DFT results

With Boltzmann equation in PET-MAD, on a structure that the potential relaxed and DFT didn't, with Sc's mass set to 88.9, we obtain for zircon-type scandium vanadate in No. 141 (temperature: 300, grain: 20, mass of: Sc, mass: 88.9) an orientationally averaged lattice thermal conductivity κ_lat with boundary scattering in 20 nm grains and one element's mass modified (ML potential, BTE, T = 300 K) of 2.53 W m-1 K-1. With Boltzmann equation in PET-MAD, on a structure that the potential relaxed and DFT didn't, with La's mass set to 175, we obtain for lanthanum stannate in No. 227 (temperature: 300, grain: 20, mass of: La, mass: 175.0) an orientationally averaged lattice thermal conductivity κ_lat with boundary scattering in 20 nm grains and one element's mass modified (ML potential, BTE, T = 300 K) of 2.35 W m-1 K-1.